Computed values

1. reaction Al(CH3CH(CH2)CH3)(Cp)* → Al(Cp)* + CH3CH(CH2)CH3* on Al-terminated Al3Ta(110): RPBE//rev-vdW-DF2 (remark: an earlier saddle may be higher) activation barrier from the adsorbed reactant 0.50 eV
2. c-boron phosphide, C(B) center, defect charge +1, carrier-phonon scattering not included: r2SCAN + T-matrix and Boltzmann transport (remark: this method missed its lab check on dopants that give free carriers) threshold defect concentration (lowering the lattice thermal conductivity at 300 K by 10%) 2.1e+20 cm⁻³
3. protolytic elimination of HF from NbF5 + HCOOH to form Nb(HCOO)F4 in the gas phase: transition-state theory with Eckart tunneling on ωB97M-V//ωB97X-D3(BJ) (remark: this method missed its lab check on rates; overstated, as the saddle lies below the reactants) log10 of the reaction probability per collision (100 °C, high-pressure limit) -5.4, log10 of the reaction probability per collision (200 °C, high-pressure limit) -5.4, log10 of the reaction probability per collision (300 °C, high-pressure limit) -5.3, log10 of the reaction probability per collision (400 °C, high-pressure limit) -5.2
4. α-cristobalite SiO2(101) with 4.9 single silanols per nm², etch step (*O)3SiF + PF5(g) → (*O)2SiF2 + *OPF4 (PF5 breaking the Si-O back bond), 1.63 nm² cell: r2SCAN+rVV10 (remark: charges from the smooth valence density) Bader charge of the reacting Si atom at the transition state 3.26 e, Bader charge of the reacting O atom at the transition state -1.57 e, Bader charge of the reacting P atom at the transition state 3.85 e, Bader charge of the reacting F atom at the transition state -0.82 e
5. β-Si3N4(0001) with 6.0 NH2 and 6.0 NH per nm², reaction N-H* + SiH2Cl2 → N-SiHCl2* + H2 (first ligand exchange), 1.50 nm² cell: r2SCAN+rVV10 (remark: other bonds change too) zero-point correction to the activation barrier (from the adsorbed state) -0.10 eV, zero-point correction to the transition-state energy (relative to the separated reactants) -0.07 eV, zero-point correction to the reaction energy (from the separated reactants to the separated products) -0.20 eV
6. L12 Al3Sc [Pm-3m], Cr on Al's site: DFT (r2SCAN) (remark: not checked against measurements) lowest principal value of the elastic dipole (positive if it expands the crystal) 1.3 eV, middle principal value of the elastic dipole (positive if it expands the crystal) 1.3 eV, highest principal value of the elastic dipole (positive if it expands the crystal) 1.6 eV
7. zinc-blende silicon carbide, B(i) migration, path: the lowest for long-range travel, charge +3: hybrid DFT (HSE06) (remark: not checked against measurements) migration barrier 3.13 eV, migration volume (positive if pressure raises the barrier) 4.4 Å³, slope of the migration barrier with tensile biaxial strain in the (001) plane (minimum over orientations) -102 meV/%, slope of the migration barrier with tensile biaxial strain in the (001) plane (maximum over orientations) -73 meV/%, slope of the migration barrier with tensile strain under uniaxial stress along [110] (minimum over orientations) -153 meV/%, slope of the migration barrier with tensile strain under uniaxial stress along [110] (maximum over orientations) 45 meV/%
8. Mg at the Σ5 (001) twist grain boundary in bcc Mo, 1.01 solute atoms per nm²: DFT (PBEsol) (remark: the same calculation in r2SCAN missed its lab check) segregation energy from its most stable site in bulk Mo (negative if bound) (most stable site) -0.26 eV
9. gaseous OsO4, name: osmium tetroxide: binary-encounter-Bethe (BEB) theory on Hartree-Fock orbitals with an ωB97M-V threshold (remark: not checked against measurements; its ionization threshold is unsure; Hartree-Fock's electronic state may differ from DFT's) total electron-impact ionization cross section at 200 eV 7.60 Å², total electron-impact ionization cross section at 500 eV 4.90 Å², total electron-impact ionization cross section at 1000 eV 3.08 Å²
10. the gas-phase reaction TiPh(NMe2)3 → Ti(NMe2)3 + Ph: a collision-limit estimate on CCSD(T)//PBE0-D3(BJ) (remark: not checked against measurements) log10 of an upper bound on the high-pressure rate constant in s⁻¹ (200 °C) -18.0, log10 of an upper bound on the high-pressure rate constant in s⁻¹ (300 °C) -11.4, log10 of an upper bound on the high-pressure rate constant in s⁻¹ (400 °C) -6.9
11. gas-phase dissociative electron attachment e⁻ + Zr(OtBu)3 → Zr(OtBu)2⁻ + OtBu: B2GP-PLYP-D3(BJ)//ωB97X-D3(BJ) (remark: not checked against measurements) thermochemical threshold energy at 0 K 4.78 eV
12. electron-impact dissociative attachment of RuH(CO) gas forming Ru(CO) and H⁻: B2GP-PLYP-D3(BJ)//ωB97X-D3(BJ) (remark: not checked against measurements) thermochemical threshold energy at 0 K 2.22 eV
13. a free-standing (100) film of 6 cation layers cut from polar orthorhombic (Pca21) Hf0.5Zr0.5O2, polar axis c, Hf and Zr in alternate planes, with 1 HF taken up on each face per 26 Å² cell: one-shot HSE06 on r2SCAN+rVV10 orbitals and geometries (remark: not checked against measurements; sensitive to the arrangement of H) change in ionisation energy from the bare film (from the bulk band edge, mean of both faces) 0.13 eV
14. gas-phase reaction Al(CH2CHCH2)Cl2 → Al(CH2CHCH)Cl + HCl: CCSD(T)//PBE0-D3(BJ) (remark: not checked against measurements) reaction enthalpy at 298 K 237.9 kJ/mol
15. gas-phase reaction CrO2F2 → CrO2F + F: ωB97M(2)//PBE0-D3(BJ) bond dissociation enthalpy at 298 K 463.8 kJ/mol
16. CCHCHCHC adsorbed on Al/Co-terminated CoAl(110): rev-vdW-DF2 (remark: this method missed its lab check) formation energy (against CH4(g) and H2(g)) 4.70 eV
17. amorphous Si2N2O with 1.7 NH2, 3.4 OH and 3.4 NH per nm², etch step (*NH)2(*O)SiF + HF(g) → (*NH)(*O)SiF2 + *NH2 (HF breaking the Si-N back bond), at the Si that starts bonded to F at 1.59, O at 1.64, N at 1.69 and N at 1.71 Å, whose 1.71 Å bond breaks, 1.18 nm² cell: HSE06-D3(BJ)//r2SCAN+rVV10 (remark: r2SCAN+rVV10 missed its lab check on barriers; its edge-sharing tetrahedra may be unusually reactive; one patch of a glass that a learned potential made; one site of one small amorphous model; the surface is metastable, as it has a lower form) activation barrier (from the adsorbed state) 1.01 eV, transition-state energy (relative to the separated reactants) 0.41 eV, reverse barrier 1.53 eV
18. (110) surface of MgF2, reaction MgCl* + F* → Mg vacancy + MgFCl(g) at a top Mg atom (originally bonded to 5 F), 1.58 nm² supercell: ωB97M-V//r2SCAN+rVV10 (remark: not checked against measurements; a state may be metastable) desorption energy of the etch product 4.92 eV
19. bare Ru(0001) slab, reaction C6H9* + H2 → hexyne + H* at a full inhibitor layer of 3-hexyne (bound by hexyne → C6H9* + ½ H2; 3.2 per nm²), surface cell area 1.57 nm²: r2SCAN+rVV10 (remark: this method missed its lab check on layers' densities and losses) reaction energy (from the separated reactants to the adsorbed products) -1.02 eV, reaction energy (from the separated reactants to the separated products) 1.73 eV, desorption energy of the gaseous product 2.75 eV
20. hafnium-alloyed rutile TiO2 containing 1 Hf in place of Ti per 8 formula units, C2/m phase, (110) film, biaxial strain of -2%: r2SCAN+rVV10 (remark: not checked against measurements; for one orientation of the dopants) mean bond length of Ti 1.937 Å, shortest bond of Ti 1.876 Å, effective coordination number of Ti 5.9, largest displacement of Ti from its ideal site 0.11 Å, mean bond length of Hf 2.037 Å, shortest bond of Hf 2.010 Å
21. amorphous indium zinc oxide with an atomic In:Zn ratio of 1:3, 54 Zn atoms, melt-quench model no. 2, without defects: DFT (r2SCAN) (remark: not checked against measurements; a learned potential made the glass) mean initial-state Zn 1s binding-energy shift (of the 38 bonded to 4 O, relative to the mean of all) 0.03 eV, mean initial-state Zn 1s binding-energy shift (of the 15 bonded to 5 O, relative to the mean of all) -0.11 eV
22. copper (Cu) [#225], Cl atom adsorption on the (111) surface, surface: vicinal (332) (unreconstructed), step: B (close-packed, triangular microfacet), terrace width: 11.7 Å, coverage: 1 Cl/7.6 Å of step, site: mid-terrace fcc hollow, coordination: 3 Cu_terrace: DFT (PBEsol) (remark: converged only to about 0.04 eV) change in the work function from the clean surface's 0.07 eV
23. the gas-phase reaction Hf(CH3)2Cp2 + SiF(OH)(OSiH3)2 → Hf(OSiF(OSiH3)2)(CH3)Cp2 + CH4, second reactant: a molecular model of a silanol beside a fluoride; surface modeled: silica: r2SCAN-D4//ωB97X-D3(BJ) (remark: not checked against measurements) reaction enthalpy at 298 K -209.5 kJ/mol
24. amorphous InGaZnO_x (In/Ga/Zn molar ratio 1/1/4), O atom (bonded to 1 In and 3 Zn at 1.89 to 2.48 Å), melt-quench model no. 4, without defects: HSE06 on r2SCAN geometries (remark: such values missed their lab check; a learned potential made the glass) quadrupole coupling C_Q of ¹⁷O 3.97 MHz
25. InGaZnO4 [P2/m], Li on Zn's site next to N on O's site, Ga and Zn ordered in rows, charge +1, spin 1/2, on the O site with 2 Ga and 2 Zn at a mean 2.03 Å, about C1 symmetry, nucleus: Ga with 3 O at 1.82 to 1.84 Å and 1 N at 1.90 Å, 1.9 Å from the atom with the most spin: PBEsol on HSE06 geometries (remark: this charge is never the stable one; the isotropic part lacks core polarization) isotropic ⁶⁹Ga hyperfine coupling a -50.0 MHz, axial ⁶⁹Ga hyperfine coupling b (A∥ = a + 2b) 2.77 MHz
26. Rh (111) surface, no adsorbates, etch step HBr(g) → Br (on 3 Rh) + H (on 3 Rh) (HBr breaking its H-Br bond), 0.99 nm² supercell: r2SCAN+rVV10 (remark: not checked against measurements; r2SCAN+rVV10's magnetism here may be an artefact) reaction energy (from the separated reactants to the product) -2.54 eV
27. parallel bilayer of InSe in AbbA AbbA stacking, at 8 GPa vertical pressure, sites listed from the bottom up, capitals for anions: r2SCAN+rVV10 (remark: not checked against measurements) energy (enthalpy) relative to AbbA BccB stacking 593.60 meV per unit cell, interlayer spacing between the facing atomic planes 3.181 Å
28. ferroelectric orthorhombic hafnia, In(Hf) center: DFT (r2SCAN) (remark: this charge state isn't settled) Bader charge of the In atom (defect charge -3) 1.04 e
29. reaction TaNI* → TaN* + I* on N-terminated ε-TaN(10-11): r2SCAN+rVV10//rev-vdW-DF2 (remark: the same calculation in rev-vdW-DF2 missed its lab check) activation barrier from the adsorbed reactant 0.25 eV
30. amorphous In-Ga oxide (In:Ga = 3:1), O atom (of a hydroxyl; neighbours In at 2.12 Å (which has 5 O), In at 2.28 Å (6 O), In at 2.30 Å (6 O); H at 0.987 Å; 0.99 Å from the defect) at interstitial H (charge +1; as a hydroxyl; nearest metals In at 2.4 Å, Ga at 2.7 Å, In at 2.7 Å, In at 2.8 Å and In at 2.9 Å): r2SCAN ΔSCF (remark: a learned potential made the glass; without the cell's charged background, about 0.2 eV higher per unit of positive charge) core-level O 1s binding-energy shift (relative to its element's mean in the defect-free film) 1.64 eV
31. P-doped amorphous SiO2 (PSG) with eight Si atoms for every P atom (simulation cell Si32P4O74), one CH4 molecule, lowest-energy solute site in one amorphous cell, centred 3.19 Å from the nearest atom of the solute-free host, minimum solute–host separation r(H–O) = 2.63 Å: r2SCAN+rVV10 (remark: not checked against measurements; the glass is a bond-switching model) solution energy (from the free gas, negative if bound) -0.34 eV, zero-point correction to the solution energy 0.04 eV
32. GaCuHf [#194], r2SCAN-relaxed structure: DFT (PBEsol) (remark: the lattice has imaginary phonons at 295 K in one or more functionals) ballistic conductance per area (across the (0001) plane) 0.760 ×10¹⁵ S/m², ballistic conductance per area (across the (10-10) plane) 0.649 ×10¹⁵ S/m², ballistic conductance per area (across the (11-20) plane) 0.669 ×10¹⁵ S/m², ballistic conductance per area (across the (10-11) plane) 0.734 ×10¹⁵ S/m²